Crystal  System  Method  Remark  Closest-approach distance at 1000 eV [Å]  Closest-approach distance at 3000 eV [Å]
an isolated pair of neutral Ba and Lu atoms  lowest electronic state found, head-on collision, by centre-of-mass energy  scalar-relativistic r2SCAN  not checked against measurements  0.745  0.551
an isolated pair of neutral Br and Mo atoms  lowest electronic state found, head-on collision, by centre-of-mass energy  scalar-relativistic Hartree-Fock  not checked against measurements  0.634  0.4568